Simulation summary

ordered MgSn0.5Ge0.5N2 (No. 31), temperature: 300, grain: 20, mass of: Ge, mass: 24.3 by Boltzmann equation in the hybrid HSE06, with Ge's mass set to 24.3 → mean lattice thermal conductivity at 300 K by the Boltzmann equation in HSE06, with one element's mass changed 49.55 W/(m K), lattice thermal conductivity in its best direction at 300 K by the Boltzmann equation in HSE06, with one element's mass changed 55.04 W/(m K), lattice thermal conductivity in its worst direction at 300 K by the Boltzmann equation in HSE06, with one element's mass changed 41.94 W/(m K), ratio of the best direction's lattice thermal conductivity to the worst's at 300 K by the Boltzmann equation in HSE06, with one element's mass changed 1.31, mean lattice thermal conductivity with one isotope of each element at 300 K by the Boltzmann equation in HSE06, with one element's mass changed 54.12 W/(m K), mean width of the phonons, as a share of their frequency, at 300 K by the Boltzmann equation in HSE06, with one element's mass changed 0.37 %
KBaBO3 (No. 12) by HSE06, on the structure from r2SCAN → electronic permittivity in HSE06 2.86
In5P3S3 (Pmm2) by r²SCAN → strongest Raman line above 50 cm⁻¹ 96 cm⁻¹, scattering efficiency of the strongest Raman line above 50 cm⁻¹ 1979.5 10⁻⁹ per cm and steradian, scattering efficiency of all the Raman lines above 50 cm⁻¹, longitudinal ones aside 4646.9 10⁻⁹ per cm and steradian, share of the strongest Raman line in the spectrum's area 43 %, highest vibration at Γ, without the longitudinal shift 370 cm⁻¹
zinc-blende CdTe (F-43m) by r2SCAN+rVV10 → lattice thermal conductivity in its best direction at 300 K by the Boltzmann equation in r2SCAN 5.41 W/(m K)
La3ZnCrS7 (No. 173) by r²SCAN → volume 23 Å³ per atom
Na2MgSiO4 (No. 7) by r²SCAN → density 2.68 g/cm³, energy above competing phases -9 meV/atom, cohesive energy 5.16 eV/atom
La3FeO6 (Cmc21) by derived from displacements and Berry phases for the dielectric response (r2SCAN+U) → mean frequency of the polar vibrations 198 cm⁻¹
Ca2In2Te5 (No. 164) by rev-vdW-DF2 → formation energy -0.9 eV per atom